{"formula": "[BiCl3(H2O)3](aq)", "case": "singlet octahedral complex", "xc": "ωB97M-V/SMD//B3LYP-D4 with no outer waters", "lowest Bi–Cl WBI": 0.61, "greatest Wiberg index W(Bi–Cl)": 0.62, "lowest Bi–O(H2O) WBI": 0.14, "max. WBI(Bi–OH2)": 0.15}